(001) orthorhombic ZrCu6Ga6 surface (space group Immm, orthorhombic) by r2SCAN → surface energy 1.44 J m⁻²
(01-4) triclinic NbSbF10 surface (space group P-1, triclinic) by r2SCAN+rVV10 → surface energy 0.15 J m⁻²
(221) cubic TiWRe2 surface (space group Fm-3m, cubic) by r2SCAN → surface energy 3.67 J m⁻²
(110) monoclinic GeSi11C12 surface (space group Pm, monoclinic) by r2SCAN → surface energy 2.77 J m⁻²
(110) monoclinic Cs2CdSnTe4 surface (space group C2/c, monoclinic) by r2SCAN+rVV10 → surface energy 0.28 J m⁻²
(301) cubic Lu2Y2C3 surface (space group I2_13, cubic) by r2SCAN (remark: may be polar) → surface energy 1.54 J m⁻²
(001) tetragonal Ti5Pt5AlGe2Si2 surface (space group I-4m2, tetragonal) by r2SCAN → surface energy 2.08 J m⁻²
(210) cubic CsRbTlAsTe3 surface (space group P2_13, cubic) by r2SCAN+rVV10 → surface energy 0.30 J m⁻²
(001) tetragonal Sm2SbSi6N11 surface (space group P4bm, tetragonal) by r2SCAN (remark: may be polar) → surface energy 2.48 J m⁻²
Ti5Sn3 (space group P63/mcm), (10-12) surface by r2SCAN → surface energy 1.48 J m⁻²
(110) monoclinic ZrTe2Br5 surface (space group C2/m, monoclinic) by r2SCAN+rVV10 → surface energy 0.21 J m⁻²
PbAs2Te4 (space group C2/m), (11-1) surface by r2SCAN+rVV10 (remark: perhaps lowered by a distortion) → surface energy 0.32 J m⁻²
Pt4HgZn3 (space group P4/mmm), (104) surface by r2SCAN → surface energy 1.29 J m⁻²
KCu4Te2S (space group P4/mmm), (101) surface by PBEsol → surface energy 0.24 J m⁻²
(0001) rhombohedral CaNiCo2O6 surface (space group R-3, rhombohedral), NSP calculation by r2SCAN+rVV10 → surface energy 1.42 J m⁻²
TlAuGeTe3 (space group P4/mcc), (210) surface by r2SCAN → surface energy 0.17 J m⁻²